transition-state theory on HSE06-D3(BJ)//r2SCAN+rVV10 (no better than guessing on published processes) predicts that the initial uptake of AsH3 with no inhibitor on bare Si(100), with buckled dimers (p(2×2)) versus amorphous SiO2 with 4.1 OH per nm² (precursor at 10 Pa) (remark: r2SCAN+rVV10 missed its lab check on sticking probabilities; first steps on ideal surfaces, not a film's selectivity; one patch of a glass that a learned potential made; the limits are for a further step that takes 1 s or no time; the slab has a lower form; this approach missed its lab check on selectivity) has a lower limit of log10 of the uptake rate on bare Si over that on SiO2 (400 °C) of 15.8, a lower limit of log10 of the uptake rate on bare Si over that on SiO2 (500 °C) of 13.3, a lower limit of log10 of the uptake rate on bare Si over that on SiO2 (600 °C) of 10.3, a upper limit of log10 of the uptake rate on bare Si over that on SiO2 (400 °C) of 20.4, a upper limit of log10 of the uptake rate on bare Si over that on SiO2 (500 °C) of 17.3 and a upper limit of log10 of the uptake rate on bare Si over that on SiO2 (600 °C) of 16.2.